First-principles data

1. pristine Mo(110) slab, band of the antisymmetric deformation of CH3 bonded to N (2 modes per cell) at the reacting site after the step NMe2* → NMe* + CH3* (earlier: NMe2 is adsorbed alone), 1.1 nm² per periodic cell: r2SCAN+rVV10 (remark: such values missed their lab check in r2SCAN+rVV10; the product may have lower forms) harmonic wavenumber of the lowest mode in the band 1458 cm^-1, max. harmonic freq. in the band 1464 cm^-1
2. bare Si(100), with buckled dimers (p(2×2)), band of the bend of CH bonded to two C and Hf (mixed with the C-C stretch of CH bonded to two C and Hf; antisymmetric deformation of CH3 bonded to N; the highest in wavenumber of 6 such; 2 modes per cell) at the reacting site after the step HfCp(NMe2)3 → Hf(C5H5)(NMe2)2* + NMe2*, 1.2 nm² cell: r2SCAN+rVV10 (remark: the product may have lower forms) harmonic wavenumber of the lowest mode in the band 1453 cm^-1, max. harmonic freq. in the band 1469 cm^-1
3. β-Si3N4(10-10) with NH2 and NH coverages of 4.5 and 4.5 nm⁻², band of the antisymmetric deformation of CH3 bonded to Si (6 modes per cell) at the reacting site after the step N-H* + SiMe3(NMe2) → N-SiMe3* + HNMe2, 1.3 nm² per periodic cell: r2SCAN+rVV10 (remark: such values missed their lab check in r2SCAN+rVV10; the product may have lower forms) harmonic wavenumber of the lowest mode in the band 1432 cm^-1, max. harmonic freq. in the band 1466 cm^-1, harmonic wavenumber ν̃ probed by a surface-normal electric field 1460 cm^-1, harmonic wavenumber for an electric field parallel to the surface 1454 cm^-1
4. (101)-oriented alpha-cristobalite SiO2 with 4.9 Q3 Si-OH surface sites per nm², band of the Si-O stretch of OH bonded to Hf and Si (mixed with the torsion of OH bonded to Si; 2 modes per cell) at the reacting site before the step Hf-O-H* + AlMe3 → Hf-O-AlMe2* + CH4 (earlier: HfCl4 binds at O-H and loses Cl as HCl, then H2O replaces the grafted group's Cl with OH, releasing HCl (three times)), 1.6 nm² per periodic cell: r2SCAN+rVV10 (remark: such values missed their lab check in r2SCAN+rVV10) harmonic wavenumber of the lowest mode in the band 839 cm^-1, max. harmonic freq. in the band 857 cm^-1, harmonic wavenumber ν̃ probed by a surface-normal electric field 856 cm^-1, harmonic wavenumber for an electric field parallel to the surface 841 cm^-1